{"compound": "Ga₂AsBi", "space_group": "No. 160", "system": "neutral Ga self-interstitial, 28-atom supercell, elemental reference states", "method": "DFT (r2SCAN)", "remark": "doubtful: it includes the strain energy of another functional's geometry", "defect formation energy [eV]": 2.12}
{"compound": "monoclinic Sc₂O₃(100) surface", "system": "10.8 Å thick", "method": "rigid-ion Morse (force field)", "surface formation energy [J/m^2]": 1.44}
{"compound": "La2Ni4Zn3Ge3", "space_group": "P6/mmm", "method": "PET-OMat-S (machine-learned potential)", "enthalpy of formation [eV atom⁻¹]": -0.43}
{"compound": "NaLaO2", "space_group": "I41/amd", "system": "(110) surface, 8.5 Å film", "method": "DFT (PBE)", "nearest-neighbor distance averaged over all atoms [Å]": 2.298, "vertical distance between the film's topmost and bottommost nuclei [Å]": 6.579, "shortest interatomic distance [Å]": 2.259}